DFT results

cobalt gold gallium antimonide Co2Au2GaSb (space group P-6m2, No. 187)
functional: r2SCAN
electronic density of states near the Fermi level (within about 0.2 eV): 0.731 states/eV per atom

silver copper gallium telluride AgCu2GaTe4 (space group I-42m, No. 121)
functional: r2SCAN
electronic density of states near the Fermi level (within about 0.2 eV): 0.577 states/eV per atom

intermetallic WRu (space group Pm-3m, No. 221)
functional: AM05+SOC
electronic density of states near the Fermi level (within about 0.2 eV): 1.908 states/eV per atom
highest spin moment of any atom: 0.345 Bohr magnetons
largest single-atom μ_orb (magnitude): 0.021 Bohr magnetons

intermetallic VMo3 (space group Fm-3m, No. 225), at 2.5 GPa
functional: LDA
electronic density of states near the Fermi level (within about 0.2 eV): 0.542 states/eV per atom
avg. Fermi velocity vF: 6.410 10⁵ m/s

palladium selenide PdSe (space group P6_3mc, No. 186)
functional: r2SCAN+rVV10
electronic density of states near the Fermi level (within about 0.2 eV): 0.829 states/eV per atom
avg. Fermi velocity vF: 4.816 10⁵ m/s
total-energy difference E − E_R-3m: 152.6 meV per atom

intermetallic Ta6PdPt (space group Pm-3, No. 200)
functional: LDA
electronic density of states near the Fermi level (within about 0.2 eV): 1.075 states/eV per atom

intermetallic VPd2Au (space group P4/mmm, No. 123)
functional: SCAN
electronic density of states near the Fermi level (within about 0.2 eV): 0.827 states/eV per atom
avg. Fermi velocity vF: 4.417 10⁵ m/s

intermetallic TaNb3Mo3Al (space group R3, No. 146), (11-20) plane strained biaxially by +0.75%
functional: r2SCAN
electronic density of states near the Fermi level (within about 0.2 eV): 0.584 states/eV per atom
E(ε) − E(0): 1.787 meV per atom
average in-plane stress (tensile positive): 2.470 GPa